{"formula": "La4Sb3O4", "sg": "#5", "case": "neutral antimony vacancy defect (8-fold site), pure-element reservoirs, 33-atom supercell", "xc": "PET-MAD-S 1.6 (machine-learned potential)", "ΔE_f [eV]": 0.27}
{"formula": "Hf4RhCu", "sg": "#123", "case": "neutral copper vacancy defect, pure-element reservoirs, 24-atom supercell", "xc": "HSE06", "remark": "doubtful: it includes the strain energy of another functional's geometry", "ΔE_f [eV]": 1.38}
{"formula": "Fr2NaAsBr6", "sg": "#225", "case": "neutral sodium vacancy defect, pure-element reservoirs, 40-atom supercell", "xc": "PET-MAD-S 1.6+D3(BJ) (machine-learned potential)", "ΔE_f [eV]": 2.31}
{"formula": "Ga2Al2PAs3", "sg": "#8", "case": "neutral arsenic vacancy defect (site 4 of 4), pure-element reservoirs, 32-atom supercell", "xc": "MS0", "remark": "doubtful: it includes the strain energy of another functional's geometry", "ΔE_f [eV]": 4.26}
{"formula": "Nb2CN", "sg": "#156", "case": "neutral hydrogen at an interstitial site, pure-element reservoirs, 32-atom supercell", "xc": "HSE06", "remark": "doubtful: it includes the strain energy of another functional's geometry", "ΔE_f [eV]": 1.48}
{"formula": "OsCd2C6N6", "sg": "#162", "case": "neutral cadmium vacancy defect, pure-element reservoirs, 30-atom supercell", "xc": "r²SCAN", "ΔE_f [eV]": 5.71}
{"formula": "Cd4HgS3Te2", "sg": "#8", "case": "neutral mercury-on-cadmium antisite defect (next to 3 S and 1 Te), pure-element reservoirs, 30-atom supercell", "xc": "r2SCAN+D4", "ΔE_f [eV]": 1.06}
{"formula": "tristrontium dibismuthide", "sg": "#167", "case": "neutral xenon at an interstitial site, supercell of 30 atoms, under bismuth-rich conditions", "xc": "r2SCAN+rVV10", "remark": "doubtful: it includes the strain energy of another functional's geometry", "ΔE_f [eV]": 1.28}
{"formula": "MgZnSe2", "sg": "Cm", "case": "neutral Mg-on-Zn antisite (site 2 of 3), 24-atom cell, from the pure elements", "xc": "r2SCAN+D3(BJ)-ATM", "remark": "doubtful: it includes the strain energy of another functional's geometry", "ΔE_f [eV]": -1.30}
{"formula": "W2Pt3Pd", "sg": "#25", "case": "neutral oxygen at an interstitial site, pure-element reservoirs, 36-atom supercell", "xc": "r2SCAN+D3(BJ)", "remark": "doubtful: it includes the strain energy of another functional's geometry", "ΔE_f [eV]": 0.82}
{"formula": "WTiC2", "sg": "Pmm2", "case": "neutral W vacancy, 32-atom cell, from the pure elements", "xc": "HSE06", "remark": "doubtful: it includes the strain energy of another functional's geometry", "ΔE_f [eV]": 4.59}
{"formula": "Mg4SnSb", "sg": "#123", "case": "neutral antimony-on-tin antisite defect, pure-element reservoirs, 48-atom supercell", "xc": "HSE06", "remark": "doubtful: it includes the strain energy of another functional's geometry", "ΔE_f [eV]": 0.19}
{"formula": "NaSrRu2O6", "sg": "#26", "case": "neutral sodium vacancy defect, pure-element reservoirs, 40-atom supercell", "xc": "r²SCAN", "ΔE_f [eV]": 3.69}
{"formula": "LiFePb2O6", "sg": "#146", "case": "neutral lithium-on-lead antisite defect (site 1 of 2), pure-element reservoirs, 40-atom supercell", "xc": "r²SCAN", "remark": "doubtful: the cell may not be fully relaxed", "ΔE_f [eV]": -0.43}
{"formula": "La2Pt3Al4Sn", "sg": "#115", "case": "neutral aluminum-on-platinum antisite defect (4-fold site), pure-element reservoirs, 30-atom supercell", "xc": "PET-OMat-S (machine-learned potential)", "ΔE_f [eV]": 1.40}
{"formula": "SrNi2TeO6", "sg": "#146", "case": "neutral nickel vacancy defect (site 2 of 2), pure-element reservoirs, 40-atom supercell", "xc": "HSE06", "remark": "doubtful: it includes the strain energy of another functional's geometry", "ΔE_f [eV]": 4.91}
{"formula": "HfTa2SnSe8", "sg": "#10", "case": "neutral tantalum-on-selenium antisite defect (next to 1 Sn and 2 Ta), pure-element reservoirs, 36-atom supercell", "xc": "PET-MAD-S 1.6 (machine-learned potential)", "remark": "doubtful: it includes the strain energy of another functional's geometry", "ΔE_f [eV]": 2.65}
{"formula": "ordered CdS0.2Te0.8", "sg": "#119", "case": "neutral cadmium vacancy defect (site 2 of 3), pure-element reservoirs, 30-atom supercell", "xc": "PBEsol", "ΔE_f [eV]": 2.57}
{"formula": "Ti2Fe2Rh2GaAl", "sg": "P-4m2", "case": "neutral Fe-on-Ti antisite (site 1 of 2), 32-atom cell, from the pure elements", "xc": "PBEsol", "ΔE_f [eV]": 2.03}
{"formula": "VSnS4", "sg": "#14", "case": "neutral sulfur vacancy defect (next to 1 S and 1 V), pure-element reservoirs, 24-atom supercell", "xc": "r²SCAN", "remark": "doubtful", "ΔE_f [eV]": 0.14}
{"formula": "MgPt6Sn", "sg": "#123", "case": "neutral platinum-on-tin antisite defect, pure-element reservoirs, 32-atom supercell", "xc": "r²SCAN", "ΔE_f [eV]": 2.11}
{"formula": "Ti6Al7", "sg": "#166", "case": "neutral aluminum-on-titanium antisite defect (16-fold site), supercell of 52 atoms, under titanium-rich conditions", "xc": "PBEsol", "ΔE_f [eV]": 1.85}
{"formula": "Ba2Mg2Sb2O", "sg": "P63/mmc", "case": "neutral Ba vacancy (6-fold site), 42-atom cell, from the pure elements", "xc": "HSE06", "remark": "doubtful: it includes the strain energy of another functional's geometry", "ΔE_f [eV]": 5.65}
{"formula": "Sc6Ru5Ge", "sg": "Immm", "case": "neutral Sc vacancy (next to 2 Ge, 6 Ru and 6 Sc), 24-atom cell, from the pure elements", "xc": "HSE06", "remark": "doubtful: it includes the strain energy of another functional's geometry", "ΔE_f [eV]": 3.02}
{"formula": "In6AlP7", "sg": "#8", "case": "neutral indium vacancy defect (site 3 of 3), pure-element reservoirs, 28-atom supercell", "xc": "r²SCAN", "ΔE_f [eV]": 4.86}
{"formula": "Hf4C2SiGe", "sg": "P-6m2", "case": "neutral Ge-on-C antisite, 32-atom cell, from the pure elements", "xc": "HSE06", "remark": "doubtful: it includes the strain energy of another functional's geometry", "ΔE_f [eV]": 3.85}
{"formula": "In6GaPAs6", "sg": "Imm2", "case": "neutral As vacancy (site 1 of 6), 28-atom cell, from the pure elements", "xc": "LDA", "ΔE_f [eV]": 2.30}
{"formula": "Ta7W5", "sg": "#65", "case": "neutral tantalum vacancy defect (next to 7 Ta and 7 W), supercell of 24 atoms, under tungsten-rich conditions", "xc": "HSE06", "remark": "doubtful: it includes the strain energy of another functional's geometry", "ΔE_f [eV]": 4.47}
{"formula": "Fe4Co3Ni", "sg": "Pmmm", "case": "neutral Co vacancy (14-fold site), 32-atom cell, from the pure elements", "xc": "PBEsol", "ΔE_f [eV]": 1.63}
{"formula": "Mg2Ir5ZnB2", "sg": "#127", "case": "neutral boron-on-magnesium antisite defect, pure-element reservoirs, 40-atom supercell", "xc": "r²SCAN", "remark": "doubtful", "ΔE_f [eV]": 3.15}
{"formula": "ZrTiMoIr", "sg": "#216", "case": "neutral hydrogen at an interstitial site, pure-element reservoirs, 32-atom supercell", "xc": "PET-MAD-S 1.6 (machine-learned potential)", "ΔE_f [eV]": 0.04}
{"formula": "PdCu3", "sg": "#194", "case": "neutral nitrogen at an interstitial site, supercell of 24 atoms, under palladium-rich conditions", "xc": "HSE06", "remark": "doubtful: it includes the strain energy of another functional's geometry", "ΔE_f [eV]": 2.18}